## Mo-doped SnO2 (P42/mnm, 3.12% of Sn sites substituted, 8.6×10²⁰ cm⁻³), periodically repeated neutral dopants, lattice constants fixed at the undoped r2SCAN values, no SOC
r2SCAN meta-GGA results
remark: not checked against measurements; dopant states pin the Fermi level, so the carrier count is an estimate
CB group velocity divided by that of the pristine host, corrected for supercell folding and taken at the level one electron per impurity atom would reach: 0.97
spectral weight retained by the unfolded CB at the energy that one electron per dopant would fill it to: 97 %
site-projected CB weight on Mo (at the filling level for 1 electron/dopant): 0.6 %
site-projected conduction-band weight (replaced atom, before doping, at the level reached with one electron per dopant): 1.7 %

## Si (Fd-3m) doped with 1.56 at.% substitutional Pb (7.7×10²⁰ cm⁻³), periodically repeated neutral dopants, lattice constants fixed at the undoped r2SCAN values, no SOC
r2SCAN meta-GGA results
remark: not checked against measurements
CB group velocity divided by that of the pristine host, corrected for supercell folding and taken at the level one electron per impurity atom would reach: 1
spectral weight retained by the unfolded CB at the energy that one electron per dopant would fill it to: 94 %
site-projected CB weight on Pb (at the filling level for 1 electron/dopant): 2.6 %
site-projected conduction-band weight (replaced atom, before doping, at the level reached with one electron per dopant): 1.6 %

## F-43m InP containing 7.3×10²⁰ cm⁻³ of Mg_In defects (3.7% of In sites), ordered neutral dopants, r2SCAN+rVV10 lattice parameters of the pristine host, spin-orbit coupling neglected
HSE06 on r²SCAN geometries results
remark: not checked against measurements
doped-to-undoped band velocity ratio at the Fermi surface, corrected for supercell band folding: 0.97
spectral weight of the unfolded band at the Fermi surface: 98 %
projection of the band onto Mg atoms at the Fermi surface: 0.4 %
fraction of the band on the replaced host atom prior to doping, at the Fermi surface: 1.0 %

## P63mc 4H-SiC with 2.08% Sb occupancy of the Si sublattice (1.0×10²¹ cm⁻³), neutral dopants periodically arranged on hexagonal sites (4 C neighbors, symmetry 3m), undoped lattice constants from r2SCAN, SOC omitted
HSE06 on r²SCAN geometries results
remark: not checked against measurements; another form is close in energy, and other methods may prefer it
doped-to-undoped band velocity ratio at the Fermi surface, corrected for supercell band folding: 1.01
spectral weight of the unfolded band at the Fermi surface: 99 %
projection of the band onto Sb atoms at the Fermi surface: 7.1 %
fraction of the band on the replaced host atom prior to doping, at the Fermi surface: 1.5 %

## diamond-structure Ge (Fd-3m) in which Bi replaces 0.781% of the atoms (N_Bi = 3.4×10²⁰ cm⁻³), periodic arrangement of neutral dopant atoms, undoped bulk r2SCAN cell dimensions, without spin-orbit coupling, E_CBM evaluated at L
TASK on r²SCAN geometries results
remark: not checked against measurements
doped-to-undoped band velocity ratio at the Fermi surface, corrected for supercell band folding: 0.95
spectral weight of the unfolded band at the Fermi surface: 94 %
projection of the band onto Bi atoms at the Fermi surface: 5.6 %
fraction of the band on the replaced host atom prior to doping, at the Fermi surface: 0.8 %

## 3C-SiC:Sn (F-43m, [Sn] = 1.5×10²¹ cm⁻³, 3.12% of C sites), periodically repeated neutral dopants, lattice constants fixed at the undoped r2SCAN values, no SOC
LAK on r²SCAN geometries results
remark: not checked against measurements
CB group velocity divided by that of the pristine host, corrected for supercell folding and taken at the level one electron per impurity atom would reach: 1.01
spectral weight retained by the unfolded CB at the energy that one electron per dopant would fill it to: 79 %
site-projected CB weight on Sn (at the filling level for 1 electron/dopant): 5.2 %
site-projected conduction-band weight (replaced atom, before doping, at the level reached with one electron per dopant): 0.8 %

## ZnO:Al (P6_3mc, N_Al = 8.8×10²⁰ cm⁻³, substitutional on 2.08% of the Zn sublattice), periodically repeated neutral dopants, lattice constants fixed at the undoped r2SCAN values, no SOC
r2SCAN meta-GGA results
remark: not checked against measurements
doped-to-undoped band velocity ratio at the Fermi surface, corrected for supercell band folding: 1
spectral weight of the unfolded band at the Fermi surface: 99 %
projection of the band onto Al atoms at the Fermi surface: 0.4 %
fraction of the band on the replaced host atom prior to doping, at the Fermi surface: 0.9 %

## Si-doped SnO2 (P42/mnm, 3.12% of Sn sites substituted, 8.6×10²⁰ cm⁻³), periodically repeated neutral dopants, lattice constants fixed at the undoped r2SCAN values, no SOC
LAK on r²SCAN geometries results
remark: not checked against measurements
CB group velocity divided by that of the pristine host, corrected for supercell folding and taken at the level one electron per impurity atom would reach: 1
spectral weight retained by the unfolded CB at the energy that one electron per dopant would fill it to: 99 %
site-projected CB weight on Si (at the filling level for 1 electron/dopant): 0.7 %
site-projected conduction-band weight (replaced atom, before doping, at the level reached with one electron per dopant): 1.8 %

## InP (space group F-43m) doped with Be to 1.2×10²¹ cm⁻³ (6.25% substitution of In), ordered neutral dopants, r2SCAN+rVV10 lattice parameters of the pristine host, spin-orbit coupling neglected
TASK on r²SCAN geometries results
remark: not checked against measurements
doped-to-undoped band velocity ratio at the Fermi surface, corrected for supercell band folding: 0.96
spectral weight of the unfolded band at the Fermi surface: 96 %
projection of the band onto Be atoms at the Fermi surface: 0.8 %
fraction of the band on the replaced host atom prior to doping, at the Fermi surface: 1.6 %

## As-doped 2H-WS2 (P63/mmc) with 1% of S sites substituted (3.7×10²⁰ cm⁻³), layered bulk, neutral dopants in a periodic supercell, undoped r2SCAN+rVV10 lattice parameters, without SOC
LAK on r²SCAN+rVV10 geometries results
remark: not checked against measurements
doped-to-undoped band velocity ratio at the Fermi surface, corrected for supercell band folding: 0.98
spectral weight of the unfolded band at the Fermi surface: 91 %
projection of the band onto As atoms at the Fermi surface: 1.9 %
fraction of the band on the replaced host atom prior to doping, at the Fermi surface: 0.3 %

## SnO2 (tetragonal, P42/mnm) with 2.08% Br occupancy of the O site (1.1×10²¹ cm⁻³), periodic array of neutral dopants, at the undoped r2SCAN lattice, site symmetry m, no spin-orbit coupling
r2SCAN meta-GGA results
remark: not checked against measurements; another form is close in energy, and other methods may prefer it
doped-to-undoped band velocity ratio at the Fermi surface, corrected for supercell band folding: 1
spectral weight of the unfolded band at the Fermi surface: 95 %
projection of the band onto Br atoms at the Fermi surface: 1.7 %
fraction of the band on the replaced host atom prior to doping, at the Fermi surface: 1.0 %

## ZnO (space group P63mc) doped with 2.6×10²¹ cm⁻³ Lu (6.25% of the Zn sublattice), periodically repeated neutral dopants, lattice constants fixed at the undoped r2SCAN values, no SOC
HSE06 on r²SCAN geometries results
remark: not checked against measurements
doped-to-undoped band velocity ratio at the Fermi surface, corrected for supercell band folding: 1.03
spectral weight of the unfolded band at the Fermi surface: 97 %
projection of the band onto Lu atoms at the Fermi surface: 3.4 %
fraction of the band on the replaced host atom prior to doping, at the Fermi surface: 2.7 %

## Si (Fd-3m) with Sn on 3.12% of the Si sites (1.5×10²¹ cm⁻³), periodic array of neutral dopants, at the undoped r2SCAN lattice, no spin-orbit coupling
HSE06 on r²SCAN geometries results
remark: not checked against measurements
CB group velocity divided by that of the pristine host, corrected for supercell folding and taken at the level one electron per impurity atom would reach: 1.01
spectral weight retained by the unfolded CB at the energy that one electron per dopant would fill it to: 98 %
site-projected CB weight on Sn (at the filling level for 1 electron/dopant): 4.6 %
site-projected conduction-band weight (replaced atom, before doping, at the level reached with one electron per dopant): 3.1 %

## 4H-SiC (P63mc) with Te on 1.56% of the Si sites (7.6×10²⁰ cm⁻³), periodic array of neutral dopants, site beside 4 C (hexagonal), at the undoped r2SCAN lattice, site symmetry 3m, no spin-orbit coupling
LAK on r²SCAN geometries results
remark: not checked against measurements; another form is close in energy, and other methods may prefer it
CB group velocity divided by that of the pristine host, corrected for supercell folding and taken at the level one electron per impurity atom would reach: 0.94
spectral weight retained by the unfolded CB at the energy that one electron per dopant would fill it to: 78 %
site-projected CB weight on Te (at the filling level for 1 electron/dopant): 6.6 %
site-projected conduction-band weight (replaced atom, before doping, at the level reached with one electron per dopant): 1.2 %

## F-43m SiGe containing 2.2×10²⁰ cm⁻³ of Sn_Si defects (0.926% of Si sites), long-range-ordered alloy, regularly spaced neutral dopants, constrained to the pristine r2SCAN cell, no SO coupling
TASK on r²SCAN geometries results
remark: not checked against measurements
CB group velocity divided by that of the pristine host, corrected for supercell folding and taken at the level one electron per impurity atom would reach: 0.99
spectral weight retained by the unfolded CB at the energy that one electron per dopant would fill it to: 99 %
site-projected CB weight on Sn (at the filling level for 1 electron/dopant): 0.4 %
site-projected conduction-band weight (replaced atom, before doping, at the level reached with one electron per dopant): 0.4 %

## F-43m InAs containing 2.8×10²⁰ cm⁻³ of Mg_In defects (1.56% of In sites), ordered neutral dopants, r2SCAN+rVV10 lattice parameters of the pristine host, spin-orbit coupling neglected
LAK on r²SCAN geometries results
remark: not checked against measurements
doped-to-undoped band velocity ratio at the Fermi surface, corrected for supercell band folding: 0.98
spectral weight of the unfolded band at the Fermi surface: 99 %
projection of the band onto Mg atoms at the Fermi surface: 0.2 %
fraction of the band on the replaced host atom prior to doping, at the Fermi surface: 0.4 %

## 3C-SiC (F-43m) with Al on 0.926% of the Si sites (4.5×10²⁰ cm⁻³), periodic array of neutral dopants, at the undoped r2SCAN lattice, no spin-orbit coupling
LAK on r²SCAN geometries results
remark: not checked against measurements
doped-to-undoped band velocity ratio at the Fermi surface, corrected for supercell band folding: 0.93
spectral weight of the unfolded band at the Fermi surface: 81 %
projection of the band onto Al atoms at the Fermi surface: 1.7 %
fraction of the band on the replaced host atom prior to doping, at the Fermi surface: 0.3 %

## ZnO (space group P63mc) doped with 2.6×10²¹ cm⁻³ Sb (6.25% of the Zn sublattice), periodic array of neutral dopants, at the undoped r2SCAN lattice, site symmetry 1, no spin-orbit coupling
TASK on r²SCAN geometries results
remark: not checked against measurements; another form is close in energy, and other methods may prefer it; its carriers are neither clearly free nor bound
CB group velocity divided by that of the pristine host, corrected for supercell folding and taken at the level one electron per impurity atom would reach: 0.72
spectral weight retained by the unfolded CB at the energy that one electron per dopant would fill it to: 57 %
site-projected CB weight on Sb (at the filling level for 1 electron/dopant): 16 %
site-projected conduction-band weight (replaced atom, before doping, at the level reached with one electron per dopant): 2.7 %

## SiGe (space group F-43m) doped with Pb to 1.5×10²¹ cm⁻³ (6.25% substitution of Ge), long-range-ordered alloy, regularly spaced neutral dopants, constrained to the pristine r2SCAN cell, no SO coupling
TASK on r²SCAN geometries results
remark: not checked against measurements
CB group velocity divided by that of the pristine host, corrected for supercell folding and taken at the level one electron per impurity atom would reach: 1.01
spectral weight retained by the unfolded CB at the energy that one electron per dopant would fill it to: 94 %
site-projected CB weight on Pb (at the filling level for 1 electron/dopant): 4.5 %
site-projected conduction-band weight (replaced atom, before doping, at the level reached with one electron per dopant): 3.2 %

## Nb-doped 2H-WS2 (P63/mmc) with 3.12% of W sites substituted (5.7×10²⁰ cm⁻³), layered bulk, neutral dopants in a periodic supercell, undoped r2SCAN+rVV10 lattice parameters, without SOC
r²SCAN on r²SCAN+rVV10 geometries results
remark: not checked against measurements
doped-to-undoped band velocity ratio at the Fermi surface, corrected for supercell band folding: 0.98
spectral weight of the unfolded band at the Fermi surface: 86 %
projection of the band onto Nb atoms at the Fermi surface: 5.7 %
fraction of the band on the replaced host atom prior to doping, at the Fermi surface: 2.1 %

## F-43m GaAs containing 8.1×10²⁰ cm⁻³ of Si_Ga defects (3.7% of Ga sites), periodically repeated neutral dopants, lattice constants fixed at the undoped r2SCAN values, no SOC
TASK on r²SCAN geometries results
remark: not checked against measurements
doped-to-undoped band velocity ratio at the Fermi surface, corrected for supercell band folding: 1
spectral weight of the unfolded band at the Fermi surface: 80 %
projection of the band onto Si atoms at the Fermi surface: 8.8 %
fraction of the band on the replaced host atom prior to doping, at the Fermi surface: 2.3 %

## crystalline InGaZnO4 (R3m) containing 7.7×10²⁰ cm⁻³ of substitutional Zr on 6.25% of the Ga positions, Ga/Zn layer-ordered crystal, periodic neutral dopants, pristine r2SCAN cell, no SOC
LAK on r²SCAN geometries results
remark: not checked against measurements
doped-to-undoped band velocity ratio at the Fermi surface, corrected for supercell band folding: 0.98
spectral weight of the unfolded band at the Fermi surface: 98 %
projection of the band onto Zr atoms at the Fermi surface: 0.5 %
fraction of the band on the replaced host atom prior to doping, at the Fermi surface: 1.0 %

## InGaZnO4:Ti (R3m, 25% substitution on the Ga site, [Ti] = 3.1×10²¹ cm⁻³), Ga/Zn layer-ordered crystal, periodic neutral dopants, pristine r2SCAN cell, no SOC
LAK on r²SCAN geometries results
remark: not checked against measurements; dopant states pin the Fermi level, so the carrier count is an estimate
band velocity relative to the undoped band's (corrected for the array's band folding, conduction band, at the level that 0.5 electrons per dopant would reach): 0.88
spectral weight kept by the unfolded band (conduction band, at the level that 0.5 electrons per dopant would reach): 82 %
share of the band on Ti (conduction band, at the level that 0.5 electrons per dopant would reach): 11 %
share of the band on the replaced atom before doping (conduction band, at the level that 0.5 electrons per dopant would reach): 4.6 %

## InP (space group F-43m) doped with Si to 1.2×10²¹ cm⁻³ (6.25% substitution of In), ordered neutral dopants, r2SCAN+rVV10 lattice parameters of the pristine host, spin-orbit coupling neglected
TASK on r²SCAN geometries results
remark: not checked against measurements
doped-to-undoped band velocity ratio at the Fermi surface, corrected for supercell band folding: 0.95
spectral weight of the unfolded band at the Fermi surface: 75 %
projection of the band onto Si atoms at the Fermi surface: 7.8 %
fraction of the band on the replaced host atom prior to doping, at the Fermi surface: 3.3 %